Simulation summary

crystal, space group, system, theory, remark, result, observed
LiTaIrAl, "F-43m, #216", P = 12 GPa, PBEsol+D3(BJ)-ATM, doubtful, average electronic part of the relative permittivity 20.92; static refractive index n(0) averaged over directions 4.574, -
KTlInTaSe4, I222, -, DFT (r2SCAN), -, average electronic part of the relative permittivity 6.364; static refractive index n(0) averaged over directions 2.523, -
BeZnSeTe, "R3m, #160", uniaxial strain ∥ [1-100]: +3%, DFT (PBEsol), doubtful, average electronic part of the relative permittivity 7.578; static refractive index n(0) averaged over directions 2.753, -
Sr2SnSe3, "P-3m1, #164", -, DFT (PBEsol), doubtful, average electronic part of the relative permittivity 7.920; static refractive index n(0) averaged over directions 2.814, -
BaO2, "Immm, #71", -, DFT (r2SCAN), -, average electronic part of the relative permittivity 3.208; static refractive index n(0) averaged over directions 1.791, "BaO2 (I4/mmm): refractive index = 1.85 (at 589 nm, greatest principal value)"
Cd5MgS4Te2, Pmm2, -, DFT (r2SCAN), doubtful, average electronic part of the relative permittivity 5.855; static refractive index n(0) averaged over directions 2.420, -
MgTe, "F-43m, #216", -, DFT (PBEsol), -, average electronic part of the relative permittivity 5.583; static refractive index n(0) averaged over directions 2.363; signed birefringence (n_ε − n_ω) 0.000, -
ScIn3O6, "R3, #146", -, DFT-LDA, -, average electronic part of the relative permittivity 4.822; static refractive index n(0) averaged over directions 2.196; signed birefringence (n_ε − n_ω) -0.067, -
BaZrN2, "P4/nmm, #129", -, DFT (PBEsol), doubtful, average electronic part of the relative permittivity 8.096; static refractive index n(0) averaged over directions 2.845, -
GaB4P4Sb, "I-4, #82", -, DFT (r2SCAN), -, average electronic part of the relative permittivity 10.18; static refractive index n(0) averaged over directions 3.191, -
Rb2ZrCl2Br4, C2/m, "+2% uniaxial strain along [010], other dimensions held", DFT (r2SCAN), -, average electronic part of the relative permittivity 3.100; static refractive index n(0) averaged over directions 1.761, -
NaHgPS4, "I-4, #82", -, DFT (r2SCAN), -, average electronic part of the relative permittivity 4.559; static refractive index n(0) averaged over directions 2.135; signed birefringence (n_ε − n_ω) 0.027, -